Simulation summary

pseudomorphic GaP on Si(001), mean line of the regular Si atoms inside the Si in a stack by r2SCAN ΔSCF on HSE06 geometries (remark: one small model of the interface) → binding-energy separation between the Si 2p core level and the VBM of Si (calibrated with one measured line) 99.25 eV
SiO2 on the polar faces of 4H-SiC (model 3), mean line of the regular Si atoms inside the 4H-SiC in a stack by HSE06 ΔSCF (remark: one small model of the interface) → Si 2p BE (vs. 4H-SiC VBM, calibrated to one measured line) 99.23 eV
HfO2/nitrided SiO2 bilayer on a (001)-oriented silicon substrate, mean line of the regular Si atoms inside the Si in a stack by PBEsol ΔSCF on HSE06 geometries (remark: one small model of the interface) → binding-energy separation between the Si 2p core level and the VBM of Si (calibrated with one measured line) 99.57 eV
SiO2 on (1-100) GaN, mean line of the regular Si atoms inside the amorphous SiO2 in a stack by HSE06 ΔSCF (remark: one small model of the interface) → silicon 2p core-electron binding energy (ref. GaN VBM, single-line experimental calibration) 100.63 eV